Computed values

Calculations on a neutral Zr vacancy defect (Vac$_\text{Zr}$) (4-fold site) in Zr$_3$Ge (P1) (Zr-rich case, periodic cell with 32 atoms) with DFT-PBEsol yield a formation energy of 3.0 eV.
With r2SCAN+SOC, we obtain for a neutral P vacancy defect (Vac$_\text{P}$) in Bi$_2$Pt$_7$CaP$_2$ (I4/mmm) (24-atom cell, chemical potentials of the pure elements) (remark: doubtful: it includes the strain energy of another functional's geometry) a formation energy of 3.3 eV.
Calculations on a neutral In interstitial (In$_\text{i}$) in In$_3$RhCa$_2$ (P6$_3$/mmc) (36-atom cell, chemical potentials of the pure elements) with PET-OMat-S (machine-learned potential) (remark: doubtful: a label or description may not fit the structure that was computed) yield a formation energy of 1.3 eV.
With DFT-PBEsol, we obtain for a neutral In vacancy defect (Vac$_\text{In}$) (site 2 of 2) in In$_3$PdPt$_{12}$ (P4/mmm) (32-atom cell, chemical potentials of the pure elements) a formation energy of 2.7 eV.
With DFT-PBEsol, we obtain for a neutral Pt vacancy defect (Vac$_\text{Pt}$) (site 1 of 4) in BiPt$_9$Hf$_2$ (P4/mmm) (24-atom cell, chemical potentials of the pure elements) a formation energy of 0.5 eV.
Calculations on neutral Bi on the La site (Bi$_\text{La}$) (next to 2 Bi, 8 La and 2 Sn) in BiSnLa$_6$ (P4/mmm) (32-atom cell, chemical potentials of the pure elements) with r2SCAN+SOC (remark: doubtful: it includes the strain energy of another functional's geometry) yield a formation energy of -1.1 eV.
With DFT-PBEsol, we obtain for neutral F at an interstitial site (F$_\text{i}$) in cubic perovskite strontium metasilicate (40-atom cell, chemical potentials of the pure elements) a formation energy of 3.5 eV.
With MS-PBEl, we obtain for neutral Ga on the Ir site (Ga$_\text{Ir}$) in Al$_2$GaCuIr$_2$Ti$_3$ (Amm2) (27-atom cell, chemical potentials of the pure elements) (remark: doubtful: it includes the strain energy of another functional's geometry) a formation energy of 1.5 eV.
With hybrid DFT (HSE06), we obtain for a neutral In vacancy (4-fold site) in MgCdIn4O8 (R3m) (28-atom cell, from the pure elements) (remark: doubtful: it includes the strain energy of another functional's geometry) a formation energy of 9.1 eV.
With GAM, we obtain for neutral O at an interstitial site (O$_\text{i}$) in CdKCs$_2$F$_6$ (C2/m) (30-atom cell, chemical potentials of the pure elements) (remark: doubtful: it includes the strain energy of another functional's geometry) a formation energy of 2.4 eV.
Calculations on neutral N at an interstitial site (N$_\text{i}$) in PtRh$_2$LaB (P4/mmm) (30-atom cell, chemical potentials of the pure elements) with PET-OMAD-S (machine-learned potential) yield a formation energy of 0.4 eV.
Calculations on a neutral Hf interstitial (Hf$_\text{i}$) in ZrHf$_3$Se$_3$Te$_5$ (P3m1) (48-atom cell, chemical potentials of the pure elements) with DFT (r2SCAN) (remark: doubtful: it includes the strain energy of another functional's geometry) yield a formation energy of -0.1 eV.
With MACE-MPA-0+D3(BJ) (machine-learned potential), we obtain for a neutral Se vacancy (site 5 of 7) in Hf3SnSSe7 (P3m1) (36-atom cell, from the pure elements) a formation energy of 3.1 eV.
Calculations on neutral Y on the Al site (Y$_\text{Al}$) in Al$_2$Cu$_3$Y (P6/mmm) (54-atom cell, chemical potentials of the pure elements) with DFT-PBEsol yield a formation energy of 1.8 eV.
Calculations on neutral Pb on the Sr site (Pb$_\text{Sr}$) in Pb$_2$SrO$_2$Cl$_2$ (C2/m) (28-atom cell, chemical potentials of the pure elements) with rVV10 yield a formation energy of 4.0 eV.
With hybrid DFT (HSE06), we obtain for a neutral La interstitial (La$_\text{i}$) in Cu$_2$Ni$_3$La (P6/mmm) (36-atom cell, chemical potentials of the pure elements) (remark: doubtful: it includes the strain energy of another functional's geometry) a formation energy of 0.2 eV.
Calculations on neutral Ga on the Y site (Ga$_\text{Y}$) in AlGa$_5$Y (P4/mmm) (28-atom cell, chemical potentials of the pure elements) with hybrid DFT (HSE06) (remark: doubtful: it includes the strain energy of another functional's geometry) yield a formation energy of 2.6 eV.
With DFT (r2SCAN), we obtain for a neutral N interstitial in Sc3Ni7B2 (C2/m) (36-atom cell, from the pure elements) a formation energy of -0.2 eV.
With hybrid DFT (HSE06), we obtain for neutral O at an interstitial site (O$_\text{i}$) in Zn$_6$CdSe$_7$ (R3m) (42-atom cell, chemical potentials of the pure elements) (remark: doubtful: it includes the strain energy of another functional's geometry) a formation energy of 0.3 eV.
Calculations on a neutral Cl vacancy (site 1 of 3) in La4CoCl5 (C2/m) (30-atom cell, from the pure elements) with optPBE-vdW (remark: doubtful: it includes the strain energy of another functional's geometry) yield a formation energy of 4.4 eV.
With r2SCAN+SOC, we obtain for neutral Ir on the Sc site (Ir$_\text{Sc}$) in Ga$_5$IrSc$_3$ (P31m) (27-atom cell, chemical potentials of the pure elements) (remark: doubtful: it includes the strain energy of another functional's geometry) a formation energy of 2.6 eV.
With SevenNet-0 (machine-learned potential), we obtain for a neutral Sc vacancy defect (Vac$_\text{Sc}$) in Pd$_2$PtSc (P4/mmm) (32-atom cell, chemical potentials of the pure elements) a formation energy of 4.7 eV.
Calculations on neutral Ti on the Hf site (Ti$_\text{Hf}$) (site 1 of 2) in SnTiHf$_2$S$_8$ (P3m1) (36-atom cell, chemical potentials of the pure elements) with DFT (LDA) (remark: doubtful: it includes the strain energy of another functional's geometry) yield a formation energy of 1.0 eV.
Calculations on a neutral S vacancy defect (Vac$_\text{S}$) (site 5 of 5) in Ti$_4$HfS$_{10}$ (P$\bar{3}$m1) (45-atom cell, chemical potentials of the pure elements) with r2SCAN+D3(BJ) yield a formation energy of 4.1 eV.
Calculations on the Al(Rh)⁰ defect in Hf₃Rh₂NiInAl₂ (Cm) (27-atom cell, μ_i = μ_i(pure element)) with mBEEF (remark: doubtful: it includes the strain energy of another functional's geometry) yield a formation energy of 1.6 eV.
Calculations on neutral Ti on the Zn site (Ti$_\text{Zn}$) in ZnNiPtTi (I$\bar{4}$m2) (32-atom cell, chemical potentials of the pure elements) with DFT-PBEsol yield a formation energy of 0.3 eV.
Calculations on a neutral Au vacancy (14-fold site) in CaPd4Au8 (C2/m) (26-atom cell, from the pure elements) with r2SCAN+rVV10 yield a formation energy of 1.0 eV.
Calculations on a neutral Au interstitial (Au$_\text{i}$) in AlAu$_6$La$_2$ (P$\bar{3}$m1) (27-atom cell, chemical potentials of the pure elements) with DFT (r2SCAN) yield a formation energy of 0.9 eV.
Calculations on a neutral Bi interstitial (Bi$_\text{i}$) in Bi$_3$Sb$_3$Se$_2$Te$_7$ (P1) (30-atom cell, chemical potentials of the pure elements) with DFT (LDA) (remark: doubtful: it includes the strain energy of another functional's geometry) yield a formation energy of 1.0 eV.
With r2SCAN+rVV10, we obtain for a neutral O vacancy defect (Vac$_\text{O}$) (4-fold site) in CoBaSe$_2$O$_8$ (R$\bar{3}$) (36-atom cell, chemical potentials of the pure elements) (remark: doubtful: it includes the strain energy of another functional's geometry) a formation energy of 1.6 eV.
With DFT-PBEsol, we obtain for neutral vanadium on the Ti site (site 1 of 3) in VTi$_3$Hf$_2$N$_6$ (Pm) (24-atom cell, chemical potentials of the pure elements) (remark: doubtful: it relaxed to a cell whose proportions differ from the given one's by over 8%) a formation energy of 1.6 eV.
Calculations on a neutral Hf vacancy defect (Vac$_\text{Hf}$) in Hf$_4$N$_5$ (I4/m) (N-rich case, periodic cell with 36 atoms) with PET-OMat-S (machine-learned potential) yield a formation energy of 0.3 eV.